Computed values

Mn2Fe5Ni7 (P4/mmm) | DFT-PBEsol | length of lattice vector a: 2.452 Å | unit-cell parameter c: 24.87 Å
φ-AgIn2 (I4/mcm, No. 140), Pt(Ag), 1 of 8 replaced | DFT-r2SCAN | length of lattice vector a: 6.872 Å | unit-cell parameter c: 5.628 Å | average nearest-neighbor distance at the 10-coordinate dopant site: 2.870 Å | relative change in mean atomic volume: -1.316 %
Mg5Si3 (I4/mcm, No. 140), Ag(Mg) (5-fold site), 1 of 40 replaced | DFT-PBEsol | length of lattice vector a: 6.740 Å | unit-cell parameter c: 13.41 Å | average nearest-neighbor distance at the 5-coordinate dopant site: 2.820 Å | relative change in mean atomic volume: -0.472 %
In5Al3As8 (R3m), N substituting for As (site 3 of 8), 1 in 24 | DFT-r2SCAN | length of lattice vector a: 4.161 Å | unit-cell parameter c: 81.93 Å | average nearest-neighbor distance at the 4-coordinate dopant site: 2.119 Å | relative change in mean atomic volume: -2.601 %
Ti2Al2Hf2C5 (R-3m, No. 166), O(C) (5-fold site), 1 of 15 replaced | DFT-r2SCAN | length of lattice vector a: 3.311 Å | unit-cell parameter c: 42.05 Å | average nearest-neighbor distance at the 5-coordinate dopant site: 2.123 Å | relative change in mean atomic volume: -0.239 %
Sr4BiTe3 (Pm-3m, No. 221), S(Te), 1 of 12 replaced | DFT-r2SCAN | length of lattice vector a: 6.700 Å | average nearest-neighbor distance at the 6-coordinate dopant site: 3.178 Å | relative change in mean atomic volume: -1.590 %
InGa3N2As2 (Cmm2, No. 35), O(N), 1 of 8 replaced | DFT-r2SCAN | length of lattice vector a: 7.492 Å | length of lattice vector b: 7.453 Å | unit-cell parameter c: 5.123 Å | relative change in mean atomic volume: 1.745 %
α-Ga4GeO8 (C2/m, No. 12), Mo(Ga) (4-fold site), x_Mo = 12.5% | DFT-r2SCAN | length of lattice vector a: 11.63 Å | length of lattice vector b: 2.987 Å | unit-cell parameter c: 9.676 Å | relative change in mean atomic volume: -0.667 %
Au2AgCuIn2 (P-4m2, No. 115) | DFT-r2SCAN | length of lattice vector a: 4.231 Å | unit-cell parameter c: 7.023 Å
EuTa2O6 (P4/mmm) | DFT-PBEsol | length of lattice vector a: 3.926 Å | unit-cell parameter c: 7.926 Å
Mn5Si3-type Zr5Si3 (P6_3/mcm, No. 193), Ru(Zr) (8-fold site), x_Ru = 10% | DFT-r2SCAN | length of lattice vector a: 7.910 Å | unit-cell parameter c: 5.448 Å | average nearest-neighbor distance at the 8-coordinate dopant site: 2.711 Å | relative change in mean atomic volume: -4.299 %
MgZn3S3Te (P3m1, No. 156) | DFT-r2SCAN | length of lattice vector a: 3.992 Å | unit-cell parameter c: 26.07 Å
Zr2ZnAl (I4/mmm, No. 139) | DFT-r2SCAN | length of lattice vector a: 4.333 Å | unit-cell parameter c: 8.010 Å | density ρ: 6.070 g/cm3 | average nearest-neighbor distance: 2.950 Å | shortest interatomic distance: 2.950 Å
MgFe6P4 (P-6m2, No. 187), Zn(Fe) (11-fold site), x_Zn = 16.7% | DFT-r2SCAN (remark: doubtful) | length of lattice vector a: 6.686 Å | unit-cell parameter c: 3.385 Å | average nearest-neighbor distance at the 11-coordinate dopant site: 2.561 Å | relative change in mean atomic volume: 8.146 %
CaTlBr3 (P21/m) | r²SCAN+rVV10 | length of lattice vector a: 8.675 Å | length of lattice vector b: 4.279 Å | unit-cell parameter c: 9.079 Å | density ρ: 4.795 g/cm3 | average nearest-neighbor distance: 2.917 Å | angle β between the conventional lattice vectors a and c: 95.75 degrees
Mg3Zn3S4Te2 (P3m1, No. 156), Br(S) (site 2 of 4), 1 of 12 replaced | DFT-r2SCAN | length of lattice vector a: 4.122 Å | unit-cell parameter c: 20.29 Å | average nearest-neighbor distance at the 4-coordinate dopant site: 2.786 Å | relative change in mean atomic volume: 2.936 %
GdVO4 (I4_1/amd, No. 141), Sc(Gd), 1 of 6 replaced | DFT-PBEsol | length of lattice vector a: 7.132 Å | unit-cell parameter c: 6.244 Å | average nearest-neighbor distance at the 8-coordinate dopant site: 2.286 Å | relative change in mean atomic volume: -2.285 %
Ti3VC2N2 (P4/mmm), Sn substituting for V, 1 in 4 | DFT-r2SCAN | length of lattice vector a: 4.265 Å | unit-cell parameter c: 4.295 Å | average nearest-neighbor distance at the 6-coordinate dopant site: 2.203 Å | relative change in mean atomic volume: 2.817 %
WReSe4 (Pmmn, No. 59) | r²SCAN+D3(BJ) | length of lattice vector a: 3.259 Å | length of lattice vector b: 13.09 Å | unit-cell parameter c: 5.737 Å | density ρ: 9.306 g/cm3 | average nearest-neighbor distance: 2.503 Å | average spacing between adjacent layers: 6.546 Å
La2CoCuC (P4/mmm, No. 123), Ag(Cu), 1 of 6 replaced | DFT-r2SCAN | length of lattice vector a: 5.323 Å | unit-cell parameter c: 3.605 Å | average nearest-neighbor distance at the 8-coordinate dopant site: 3.259 Å | relative change in mean atomic volume: 0.631 %
NbCo2 (Fd-3m, No. 227), In(Nb), 1 of 8 replaced | DFT-PBEsol | length of lattice vector a: 6.660 Å | average nearest-neighbor distance at the 16-coordinate dopant site: 2.822 Å | relative change in mean atomic volume: 0.638 %
InMnVF6 (P312, No. 149) | DFT-r2SCAN | length of lattice vector a: 5.489 Å | unit-cell parameter c: 5.725 Å | density ρ: 3.721 g/cm3 | average nearest-neighbor distance: 2.057 Å | shortest interatomic distance: 1.952 Å
Ti4InSiC2 (P-6m2, No. 187), Ge(C), 1 of 8 replaced | DFT-r2SCAN | length of lattice vector a: 3.147 Å | unit-cell parameter c: 13.51 Å | average nearest-neighbor distance at the 6-coordinate dopant site: 2.351 Å | relative change in mean atomic volume: 3.907 %
TaW3Se8 (Pmm2, No. 25) | r²SCAN+D3(BJ) | length of lattice vector a: 3.339 Å | length of lattice vector b: 12.96 Å | unit-cell parameter c: 5.786 Å | density ρ: 9.048 g/cm3 | average nearest-neighbor distance: 2.539 Å | mean W–neighbor distance (6 nearest neighbors): 2.538 Å